We ran r²SCAN on a neutral N interstitial in ZrSi5N8 (I-4) (28-atom cell, from the pure elements) (remark: doubtful: it includes the strain energy of another functional's geometry) and found that its defect formation enthalpy ΔHf is 2.40 eV.